With r2SCAN meta-GGA, we obtain for substitutional iodine on the tellurium site (I_Te) (next to 3 Cu and 1 Ga) in CuGaTe2 (copper gallium telluride) [P3m1, trigonal] (1 out of 18) a ΔE_sub of 0.39 eV.
Calculations on a (101) slab of Sc3AuIn2 intermetallic [P4/mmm, tetragonal] (12.7 Å thick layer) with HSE06 hybrid DFT (remark: doubtful: it includes the strain energy of another functional's geometry) yield an E_surf of 1.30 J/m^2.
With optB88-vdW, we obtain for a (11-20) slab of yttrium hafnium nitride (YHfN2) [R-3m, rhombohedral] (6.5 Å thick layer) a work function Φ of 3.18 eV.
With HSE06 hybrid DFT, we obtain for a neutral vacant calcium site (Va_Ca) (12-fold site) in Ba4Ca3Mg intermetallic [P4/mmm, tetragonal] (pure-element reservoirs, 32-atom supercell) (remark: doubtful: it includes the strain energy of another functional's geometry) an E_f of 0.56 eV.
With DFT (PBEsol), we obtain for a (11-20) slab of sodium samarium bromide (Na3SmBr6) [R-3, rhombohedral] (7.4 Å thick layer) a net magnetization of 0.50 μB per atom.
With MACE-MPA-0 (machine-learned potential), we obtain for Mg7Pd2Ag intermetallic [P3m1, trigonal] a volume per atom of 20.7 Å³ per atom.
With rVV10, we obtain for a neutral vacant tellurium site (Va_Te) (3-fold site) in GeBiTe3 [P-1, triclinic] (calculated in a cell of 30 atoms) an electronic DOS in a window of about ±0.4 eV centered on the Fermi energy of 0.522 states/eV per atom.
With PBEsol+D3(BJ), we obtain for a (110) slab of potassium copper hydride (KCuH2) [C2/m, monoclinic] (8.3 Å thick layer) (remark: doubtful: it includes the strain energy of another functional's geometry) an E_surf of 0.68 J/m^2.
Calculations on a (11-20) slab of BaRhAg2In4 intermetallic [R-3m, rhombohedral] (4.6 Å thick layer) with DFT (PBEsol) yield an E_surf of 0.77 J/m^2.
With BEEF-vdW, we obtain for InAl3P2As2 [P1] a calculated largest E_g near the Fermi energy of 1.234 eV and a calculated energy gap between occupied and unoccupied states of 1.234 eV.
Calculations on substitutional silver on the magnesium site (Ag_Mg) in calcium magnesium titanium oxide (CaMgTi2O6) [R3, rhombohedral] (1 out of 4) with DFT (PBEsol) yield a cell spin magnetic moment of 1 Bohr magnetons and a largest single-site spin moment (m_max) of 0.400 Bohr magnetons.
Calculations on yttrium lutetium silicide (Y3LuSi4) [Cm, monoclinic] with r2SCAN meta-GGA yield a mass density of 5.386 g/cc, an average nearest-neighbour interatomic distance of 2.691 Å, a lattice parameter a of 8.561 Å, a lattice constant b of 12.56 Å, a c-axis lattice parameter of 6.704 Å and a β (conventional cell) of 108.6 deg.